Simulation summary

Formula; Symmetry; System; Theory; Remark; Result
CdSe; P63mc; Se vacancy at the I2 stacking fault on (0001), charge 0, relative to its site in the bulk; r2SCAN (VASP); not checked against measurements; "relative energy of the site in a cubic-stacked layer 0.4 Å from the fault centre towards the anion-terminated face 0.021 eV; site energy at 3.1 Å from the fault center toward the cation face (cubic stacking) 0.025 eV; site energy at 4.0 Å from the fault center toward the anion face (hexagonal stacking) -0.006 eV; site energy at 11.1 Å from the fault center toward the anion face (hexagonal stacking) 0.000 eV"
AlN; F-43m; Mg on Al's site at the intrinsic stacking fault on (111), charge -1, relative to its site in the bulk on the polar fault's lower-energy side; PBEsol on rescaled r2SCAN geometries (VASP); "not checked against measurements; uncertain by about 0.02 eV from the potential step across the fault"; "E_site at d = 0.3 Å from the fault center (cation-face side, hexagonal layer) 0.258 eV; site energy at 2.2 Å from the fault center toward the anion face (hexagonal stacking) 0.059 eV; relative energy of the site in a cubic-stacked layer 4.7 Å from the fault centre towards the anion-terminated face -0.013 eV"
Mo; Im-3m, #229; germanium impurity atom on the (110) facet, one Ge solute per 8.1 Å of ledge, unreconstructed vicinal (5 4 -1) face with ledges along [1-11] and terraces 11.5 Å across, energy zero taken as Ge embedded mid-terrace in the top layer, replacing one Mo; RPBE on rescaled PBEsol geometries; not checked against measurements; "E_site (solute replacing Mo at the step edge) -0.30 eV; substitutional site energy at a surface-layer Mo position at the step bottom 0.99 eV; relative energy of the step-bound adatom configuration (additional Mo atom taken at the bulk energy per atom) -0.08 eV; relative energy of the adatom-on-terrace configuration (additional Mo atom taken at the bulk energy per atom) 0.53 eV"
Ag; Fm-3m, #225; Si solute atom at an Ag lattice site, coherent TB on (111),, vs. its position in the bulk host; PBEsol on rescaled r2SCAN geometries (VASP); not checked against measurements; "relative energy of the site with local hexagonal stacking at a distance of 0.0 Å from the middle of the fault -0.037 eV; segregation energy in a cubic-stacked layer 2.4 Å from the fault centre -0.016 eV"
Pt; Fm-3m, #225; iron impurity atom on the (111) facet, referenced to iron replacing a surface-layer platinum atom in the middle of the terrace, one solute per 8.3 Å of step, on unreconstructed vicinal (332) with terraces of width 12.8 Å and close-packed B steps exposing triangular microfacets; DFT-PBEsol; not checked against measurements; "E_site (solute replacing Pt at the step edge) -0.06 eV; substitutional site energy at a surface-layer Pt position at the step bottom -0.05 eV; relative energy of the step-bound adatom configuration (additional Pt atom taken at the bulk energy per atom) 0.35 eV; relative energy of the adatom-on-terrace configuration (additional Pt atom taken at the bulk energy per atom) 1.10 eV"
Au; Fm-3m, #225; Be solute atom at an Au lattice site, coherent TB on (111),, vs. its position in the bulk host; PBEsol on rescaled r2SCAN geometries (VASP); "not checked against measurements; a lower structure may be missing"; "relative energy of the site with local hexagonal stacking at a distance of 0.0 Å from the middle of the fault 0.009 eV; segregation energy in a cubic-stacked layer 2.4 Å from the fault centre 0.012 eV"
Ge; P63/mmc; interstitial Li at the I3 (T2) stacking fault on (0001), charge +1, relative to its lowest site in the bulk; PBEsol on rescaled r2SCAN geometries (VASP); not checked against measurements; site energy ΔE for 6-fold Ge coordination, 0.0 Å from the central plane of the planar defect 0.028 eV
Rh; Fm-3m, #225; manganese impurity atom on the (111) facet, referenced to manganese replacing a surface-layer rhodium atom in the middle of the terrace, one solute per 8.0 Å of step, on unreconstructed vicinal (332) with terraces of width 12.3 Å and close-packed B steps exposing triangular microfacets; DFT-PBEsol; not checked against measurements; "E_site (solute replacing Rh at the step edge) -0.19 eV; substitutional site energy at a surface-layer Rh position at the step bottom 0.05 eV; relative energy of the step-bound adatom configuration (additional Rh atom taken at the bulk energy per atom) 0.16 eV; relative energy of the adatom-on-terrace configuration (additional Rh atom taken at the bulk energy per atom) 0.94 eV"